Calculated properties

According to r2SCAN, the (010) surface of In3Se2S2 [C2/m] (7.7 Å film) has an electron affinity (EA) of 3.82 eV. According to MGGAC, a sheet of WSTe [R3m] (1 layer) (remark: doubtful) has an electron affinity (EA) of 4.63 eV. At the mTASK level, LaAuS2(010) surface [No. 12] (11.5 Å film) shows an electron affinity (EA) of 2.44 eV. According to HISS, an isolated sheet of NiNb2S6 [No. 12] (2 layers) (remark: doubtful) has an electron affinity (EA) of 5.87 eV. According to AM05, Mg3MoN4(100) surface [No. 12] (9.0 Å film) has an electron affinity (EA) of 2.29 eV. According to PBEsol, the (11-20) surface of Cs2PtF6 [P-3m1] (9.3 Å film) has an electron affinity (EA) of 3.98 eV. At the SCAN+rVV10 level, SrNiTeO6(11-20) surface [No. 149] (5.0 Å film) shows an electron affinity (EA) of 5.63 eV. According to PBEsol+D3(BJ), BaAu2SiSe4(001) surface [No. 23] (12.4 Å film) has an electron affinity (EA) of 3.92 eV.